Task: estimate the PET-MAD-S 1.6 (machine-learned potential) result for Y substituting for Sr in SrMg2Bi2 (P-1) (1 in 5).
Answer: substitutional energy 1.37 eV

Q: What does r2SCAN give for a C_N center (site 2 of 2) in Ga4N3P (I-42m, No. 121) (x_C = 16.7%)?
A: The calculated occupied-unoccupied gap is 0.000 eV.

Task: estimate the rev-vdW-DF2 result for Cs2Rb2K4PdPt3Te8 (P1) (remark: doubtful: it includes the strain energy of another functional's geometry).
Answer: formation energy from the elements -0.75 eV/atom

Experimentally, KO3I (P21/m) has a density of 3.89 g/cm³ (monoclinic).
Task: estimate the PBEsol result for KO3I (P21/m, No. 11).
Answer: lattice constant a 4.318 Å, unit-cell parameter b 6.370 Å, c 7.186 Å, crystallographic density Dx 3.759 g/cm^3, avg. NN distance rNN 2.020 Å and conventional unit-cell parameter β 106.9 deg

Task: estimate the PBEsol result for a V_Nb (q = 0) center (next to 8 Nb) in MoNb3 (Fm-3m, No. 225) (Mo-rich limit, 32-atom supercell).
Answer: formation energy E_f 2.49 eV

Q: What does PBEsol give for Ni substituting for Cu in LaCu4Ga (F-43m) (1 in 16)?
A: The substitutional energy is -0.03 eV.

Q: What does MACE-MPA-0+D3(BJ) (machine-learned potential) give for CdAg2SiS3Se (Cm, No. 8) (remark: without LO-TO splitting)?
A: The highest phonon wavenumber at q = 0 (without LO–TO splitting) is 484 cm^-1.

Q: What does HISS give for a neutral Sr vacancy in Sr3Ir4Sn4 (I-42m) (33-atom cell)?
A: The average DOS within approximately ±0.4 eV of the Fermi level is 0.421 states/eV per atom.